Simulation summary

crystal; symmetry; system; theory; result
NaMgCuF6 (sodium magnesium copper fluoride); #149; neutral F monovacancy, 27-site supercell, all Δμ = 0 relative to the elemental phases; SevenNet-l3i5 (machine-learned potential); defect formation energy 1.72 eV
Sr2PtCd3Ga4 intermetallic; #115; -; r²SCAN; density of states within about 0.4 eV of the Fermi level 0.398 states/eV per atom
SnGe4Si(100) slab; #119; H-terminated 8.2 Å slab; MS1; electron affinity 3.40 eV
Ag2SiSeTe2; #36; -; HSE; calculated band gap 1.14 eV